Simulation summary

isolated slab with 5 metal-atom layers built from bulk ferroelectric Pca21 HfO2 in the (111) orientation, polar axis along c, under +1.5% biaxial strain, clean surfaces
functional: r2SCAN+rVV10
remark: not checked against measurements; includes the effect of the field from its faces' net charge
(E_slab − N·E_bulk)/(2A), with E_bulk at the same strain as the slab: 1.791 J m⁻²
ΔE vs. unstrained bulk m-phase (P21/c): 580.3 meV per cation

isolated slab with 2 metal-atom layers built from bulk ferroelectric Pca21 ZrO2 in the (001) orientation, pristine surfaces, polar along [001], lateral lattice parameters relaxed, initial cell areas, faces identified by the initial polarization
functional: LDA on r2SCAN+rVV10 geometries
remark: not checked against measurements; the film left that phase as it relaxed, and what it became depends on the search
slab energy in excess of the bulk crystal divided by the total area of both surfaces: 0.949 J m⁻²
relative energy with the bulk monoclinic (P21/c) phase set to zero: 830.7 meV per cation
vacuum level of the positively polarized surface relative to the negatively polarized surface: 0.00 eV

a free-standing (001) film of 2 cation layers cut from monoclinic (P21/c) Hf0.5Zr0.5O2, Hf and Zr in alternate planes, in-plane lattice relaxed, with areas as cut, bare
functional: LDA on r2SCAN+rVV10 geometries
remark: not checked against measurements; the film left that phase as it relaxed, and what it became depends on the search
slab energy in excess of the bulk crystal divided by the total area of both surfaces: 1.025 J m⁻²
relative energy with the bulk monoclinic (P21/c) phase set to zero: 850.9 meV per cation
vacuum-level difference ΔE_vac between the two sides (absolute value): 0.00 eV